First-principles data

Within rev-vdW-DF2, the band of the bend of SiH bonded to three Si (4 modes per cell) at the reacting site after the step PH3(g) → PH2* + H* (at two bonded surface atoms (bare Ge and bare Ge)) on otherwise H-terminated Si(110) (1.3 nm² per periodic cell) (remark: not checked against measurements; the product may have lower forms) is found to have an integrated IR absorption intensity per cell, polarised along the surface normal of 0.9 km/mol.
Within rev-vdW-DF2, the band of the bend of OH bonded to Si (mixed with the Si-O stretch of OH bonded to Si; motion of the slab's own bonds; 2 modes per cell) at the reacting site before the step O-H* + HfI4 → O-HfI3* + HI on α-cristobalite SiO2(101) with 4.9 single silanols per nm² (1.6 nm² cell) (remark: not checked against measurements) is found to have an integrated IR absorption intensity per cell, polarised along the surface normal of 21 km/mol.